{"formula": "amorphous La2Hf2O7", "case": "reaction La-O + H2O → La-OH + H-O of one molecule with one La-O bond, at one 2.5 Å bond picked for a low product, with the attacked La bonded to 7 O, and the leaving O to 2 Hf and 1 La at angles of 105° and 108° to the bond, in the product", "xc": "r2SCAN+rVV10", "remark": "a learned potential made the glass; other bonds change too; the attacked bond doesn't fully break", "internuclear distance r between the attacked lanthanum and the leaving oxygen [Å]": 2.71, "internuclear distance r between the attacked lanthanum and the oxygen of the attacking molecule [Å]": 2.65, "separation between the incoming molecule's O and the transferred H [Å]": 3.60, "distance between the leaving-group oxygen and the transferring hydrogen [Å]": 1.00}
{"formula": "La2O3 with an amorphous structure", "case": "reaction La-O + H2 → La-H + H-O of one molecule with one La-O bond, at a 2.86 Å La–O bond taken as representative, attacked La coordinated to 8 O, leaving O to 4 La at angles of 92°, 93° and 159° to the bond, FS", "xc": "r2SCAN+rVV10", "remark": "a learned potential made the glass; other bonds change too; the molecule falls apart with no barrier", "internuclear distance r between the attacked lanthanum and the leaving oxygen [Å]": 3.53, "La–H distance (attacked atom to the molecule's attacking atom) [Å]": 2.38, "H–H separation between the attacking and transferring atoms of the molecule [Å]": 1.40, "distance between the leaving-group oxygen and the transferring hydrogen [Å]": 0.99}